DFT results

Compound & Symmetry & Case & Method & Remark & Result \\
\hline
Si & Fd-3m, #227 & interstitial boron atom at a pure-edge Lomer dislocation, Burgers vector 1/2⟨110⟩, line along ⟨110⟩, glide plane (001), core structure: 5/7 ring, one defect per 15.4 Å of line & r2SCAN & this method missed its lab check; the crystal between the cell's cores is strongly sheared & defect–dislocation interaction energy at E_F = E_g/2 above the VBM, attraction counted as positive, charge -1 at the core and +1 in bulk 1.78 eV; binding energy to the dislocation in charge state +1 (positive = attractive) 1.38 eV; binding energy to the dislocation in charge state 0 (positive = attractive) 1.95 eV; binding energy to the dislocation in charge state -1 (positive = attractive) 2.28 eV \\
GaN & P63mc, #186 & Cu interstitial at the (a+c)-type threading dislocation of mixed character, b = 1/3⟨11-23⟩, line direction [0001], slip plane (1-100), lowest-energy core found, one defect every 10.4 Å along the line & dielectric-dependent r2SCAN hybrid on r2SCAN geometries & the same calculation in r2SCAN missed its lab check in Si; the core shifts or is rebuilt, so it depends on the defects' spacing; may not be converged with the cell's size & binding energy to the dislocation in charge state +1 (positive = attractive) 3.69 eV \\
SiC & F-43m, #216 & substitutional P on the Si site at a perfect screw dislocation, Burgers vector 1/2⟨110⟩, line along ⟨110⟩, core structure: glide set, reconstructed with a double period, one defect per 12.3 Å of line & HSE06 on r2SCAN geometries & the same calculation in r2SCAN missed its lab check in Si & E_b to the dislocation (E_b > 0 attractive), E_F − E_VBM = 0.49 eV 0.49 eV; E_b to the dislocation (E_b > 0 attractive), E_F − E_VBM = 2.23 eV 0.49 eV \\
Mo & Im-3m, #229 & He_i at the pure screw dislocation, b = (1/2)⟨111⟩,, b = 1/2⟨111⟩, ξ ∥ ⟨111⟩, defect repeated periodically every 8.1 Å along the line & r2SCAN on PBEsol geometries & this method missed its lab check in other metals & binding energy to the dislocation (positive = attractive) 1.16 eV \\